At the PBEsol level, rs-AlN with 16.7 cation% Sc (relaxed lattice parameters and positions (zero stress), one Al$_{40}$Sc$_{8}$N$_{48}$ SQS, no configurational averaging) shows a cell length a of 4.131 Å.

According to PBE0-D3(BJ), the gas-phase reaction Al(OEt)3 → AlH(OEt)2 + MeCHO (remark: not checked against measurements) has an enthalpy change of the reaction at 298 K of 188.5 kJ/mol and a reaction entropy at a temperature of 298 K and a pressure of 1 bar of 178 J/(mol K).

At the r2SCAN on HSE06 geometries level, N on O's site next to interstitial F in monoclinic HfO2 (space group P21/c) (charge -1, spin 1/2, on the O site with 3 Hf at a mean 2.08 Å, about C1 symmetry, nucleus: Hf with 6 O at 2.04 to 2.27 Å and 1 N at 2.15 Å, 2.15 Å from the atom with the most spin) (remark: this charge is never the stable one) shows a Voronoi atomic spin population ρ of -0.008 electrons.

At the PBE0-D3(BJ) level, the gas-phase reaction ZnH(iBu) → ZnH2 + Me2C=CH2 (remark: not checked against measurements) shows an enthalpy of activation, ΔH‡, at T = 298 K for one step of 164.3 kJ/mol and a single-step entropy of activation, ΔS‡, at 298 K and 1 bar of -8 J/(mol K).

At the r2SCAN ΔSCF on r2SCAN+rVV10 geometries level, a surface O atom (bonded to 4 Al; 2.4 Å below the surface's top heavy atom; one of 10 alike) of fluorinated α-Al2O3(1-102), with 8.2 terminal F and 8.2 bridging F per nm² (remark: its lab check passed, but had no case like this; the surface is metastable, as it has a lower form) shows an O 1s BE (vs. E$_{vac}$, one-point calibration to experiment) of 541.37 eV, an O 1s core-level shift with respect to the substrate line of 0.21 eV, an initial-state contribution to the O 1s core-level shift relative to the substrate peak of -0.01 eV and a final-state contribution to the O 1s core-level shift relative to the substrate peak of 0.22 eV.

According to RPBE, YNi4Si (space group Cmmm) (with the a axis shorter than b) (remark: not checked against measurements) has a squared Drude plasma frequency (ħω_p)² along a of 13.3 eV², a b-axis Drude plasma energy squared of 22.8 eV² and a (ħω_p,c)² of 17.0 eV².

At the scalar-relativistic r2SCAN level, a two-atom system of uncharged P and Pt in free space (lowest state found, a positive value means Pt is the positive end of the dipole) shows a dipole moment μ at an interatomic distance of 0.25 Å of -3.79 D, a dipole moment μ at an interatomic distance of 0.3 Å of -4.03 D, a dipole moment μ at an interatomic distance of 0.35 Å of -3.91 D, a dipole moment μ at an interatomic distance of 0.4 Å of -2.69 D, a dipole moment μ at an interatomic distance of 0.45 Å of -2.04 D and a dipole moment μ at an interatomic distance of 0.5 Å of -1.40 D.

According to LDA, rutile GeO2 (stress-free, space group P42/mnm, the ideal rutile cell's axes a ≤ b) (remark: the same calculation in r2SCAN+rVV10 missed its lab check) has a soft-mode frequency ω$_{s}$ in the a direction of 300 1/cm, a b-axis soft-mode frequency of 300 1/cm, an ω$_{soft}$ (E ∥ c) of 502 1/cm, a ratio of the soft-mode dielectric strength to the ionic permittivity along a of 0.80, a fractional soft-mode contribution to ε$_{ion}$ along b of 0.80 and a fraction of the c-axis ionic permittivity due to the soft mode of 1.

At the RPBE ΔSCF on r2SCAN+rVV10 geometries level, a surface Ti atom (bonded to 5 N, and to S of the adsorbate; 0.1 Å below the adsorbate-free surface's top heavy atom) beside intact adsorbed BuSH on bare TiN(100) surface (θ = 0.86 nm⁻²) (remark: its lab check passed, but had no case like this; its calibration, in a metal, may not carry over) shows a Ti 2p3/2 BE (vs. E$_{F}$, one-point calibration to experiment) of 454.81 eV.

At the DD-PBE0 on HSE06 geometries level, a vacancy of Ti in tetragonal SrTiO3 (space group I4/mcm) (charge -1, spin 1/2, about C1 symmetry) (remark: this charge is never the stable one; the state is in doubt; some of the distortion may be the host's own) shows a combined contribution of all oxygen atoms to the net spin magnetisation of 1.00 electrons, a combined contribution of all strontium atoms to the net spin magnetisation of 0.00 electrons and a combined contribution of all titanium atoms to the net spin magnetisation of 0.00 electrons.

According to ωB97M-V/SMD//B3LYP-D4, the aqueous cleavage of the Si-O bond of Si(OH)3-OTi(OH)3 (a cluster model of a silicate of Ti) by HF with H3O⁺ (3 further explicit waters, etchant at 1 mol/L, its parts already together, an alternative to the lowest path found, associative path) (remark: this method missed its lab check; the metal has fewer neighbors than in many solids, so may react far more easily than its film; the metal may hold too few waters; forms with a further bridge, which can be much lower, were left out) has a maximum Gibbs energy rise from the reactants or any minimum to a later transition state at 25 °C of 43.0 kJ/mol.

According to LAK on r2SCAN geometries, an O atom (bonded to 3 In and 1 Ga at 1.84 to 2.30 Å) in amorphous oxide of In and Ga in the atomic ratio 1:1 (no defects, quench #1) (remark: such values missed their lab check; a learned potential made the glass) has a C_Q (e²qQ/h) of ¹⁷O of -2.88 MHz.

At the PBE0-D3(BJ)/SMD//B3LYP-D4 level, W-O bond breaking by HF(aq) plus H$_{3}$O⁺(aq) in WO$_{3}$ modeled as a WO$_{2}$(OH)-OWO$_{2}$OH cluster (3 more waters included explicitly, 1 mol dm⁻³ etchant with its components already associated, metal first takes up the new ligand) (remark: this method missed its lab check; includes the metal's uptake of water; the metal may hold too few waters; forms with a further bridge, which can be much lower, were left out) shows a G$_{rel}$ of the product complex (25 °C, reference: infinitely separated reactants) of -6.3 kJ/mol.

At the HSE06 level, V_O with added Cl near the a-HfO$_{2}$/a-In$_{2}$O$_{3}$ interface (2.4 angstroms inside the In$_{2}$O$_{3}$ (amorphous) from interface 1) (remark: one site in one model; a lower structure may be missing; not checked against measurements) shows a dissociation energy for release of a free Cl atom, E$_{F}$ = E$_{CBM}$ of a-In$_{2}$O$_{3}$ of 1.13 eV.

According to ωB97M-V/SMD//B3LYP-D4, the oxidative reaction of CH3C(O)OOH with the Si–Si linkage of the silicon model cluster SiH$_{2}$(OH)–SiH$_{3}$ in aqueous medium (1 M etchant, +3 explicit H2O, multi-step oxidation) (remark: this method missed its lab check; in ωB97M-V/SMD it lies below a neighboring minimum, so is no barrier from that side) has a free energy of activation from the separated reactants to the first transition state at 25 °C (Si–O bond formation with 2 hydrogen transfers) of 66.8 kJ/mol.

According to ωB97M-V without VV10//ωB97X-D3(BJ), gaseous ZnMe(SiCl3) (name: methyl(trichlorosilyl)zinc) has an electric dipole moment of 2.65 D.

According to LDA, Ca-Zr co-doped wurtzite AlN with 25% Ca and 25% Zr on the cation sites (relaxed lattice parameters and positions (zero stress), one Al$_{24}$Ca$_{12}$Zr$_{12}$N$_{48}$ SQS, no configurational averaging) (remark: the same calculation in r2SCAN+rVV10 missed its lab check) has a high-frequency dielectric constant perpendicular to the c axis of 5.96 and an electronic contribution-only relative permittivity ε$_{∞}$,33, 3 ∥ c of 6.20.

According to r2SCAN+rVV10//rev-vdW-DF2, the surface step CH$_{2}$CHCH$_{2}$O* + O* → CH$_{2}$CHCHO* + OH* on the (111) face of copper (remark: the same calculation in rev-vdW-DF2 missed its lab check) has a ΔE‡ from the separately adsorbed reactants of 0.88 eV.

At the harmonic transition-state theory on RPBE//rev-vdW-DF2 level, the reaction CH3C(CH)(CH3)NH2* → CH3C(C)(CH3)NH2* + H* on Ru(0001) shows a log₁₀ of the forward rate constant k$_{f}$ (s⁻¹) at 200 °C of 10.8, a log₁₀ of the forward rate constant k$_{f}$ (s⁻¹) at 300 °C of 11.2, a log₁₀ of the forward rate constant k$_{f}$ (s⁻¹) at 400 °C of 11.5 and a lg(k$_{rev}$/s⁻¹) at 300 °C, site-normalised, unit coverages of 6.1.

According to optB88-vdW//rev-vdW-DF2, CH$_{3}$CCHC(CH$_{2}$)O(ads) on Al-terminated CuAl$_{2}$(001), θ phase (remark: the same calculation in rev-vdW-DF2 missed its lab check) has an energy of formation from CH$_{4}$(g), H$_{2}$O(g) and H$_{2}$(g) of 3.36 eV.

According to r2SCAN+rVV10, the reaction [C6H4N3]* + Ru(EtCp)2 → EtCp* + [C6H4N3]Ru(EtCp) (Ru(EtCp)2 = bis(ethylcyclopentadienyl)ruthenium) at a full inhibitor layer of benzotriazole (bound by benzotriazole + OH* → C6H4N3* + H2O; 2.1 per nm²), less one molecule per cell, on a-SiO$_{2}$ slab with 4.1 surface OH per nm² (1.45 nm² surface unit cell) (remark: not checked against measurements; from a constrained structure, not a true saddle; one patch of a glass that a learned potential made; the reference layer relaxed to a lower form; the slab has a lower form) has an energy of the transition state with respect to the separated reactants of 1.74 eV and an activation energy from the adsorbed state of 2.62 eV.

According to r2SCAN-D4//ωB97X-D3(BJ), the gas-phase DEA reaction HfO$_{2}$ + e⁻ → HfO + O⁻ (remark: not checked against measurements) has a thermochemical threshold at 0 K of 4.52 eV.

At the rev-vdW-DF2 level, the reaction AlH2(acac)* → AlH2* + acac* on Al-terminated RuAl(100) (acac: acetylacetonate) (remark: an earlier saddle may be higher) shows a d$_{TS}$(Al-C), breaking bond of 2.96 Å, a ν‡ (magnitude of the imaginary frequency, fixed slab) of 90 1/cm, a net atomic Bader charges summed over the adsorbate in the transition state of -1.92 e and a ZPE correction to the forward barrier of -0.04 eV.

At the HSE06 on r2SCAN geometries level, a Ga atom (bonded to 4 O; 3.90 Å from the defect) at an O vacancy (charge 0; the missing O was bonded to 1 In, 1 Ga and 2 Zn; nearest metals Zn at 1.5 Å, Ga at 1.7 Å, In at 1.9 Å, Zn at 2.6 Å and Zn at 3.6 Å) in amorphous phase of In-Ga-Zn-O with 2:1:2 cation stoichiometry (remark: such values missed their lab check; a learned potential made the glass) shows a ⁷¹Ga C_Q of -7.2 MHz.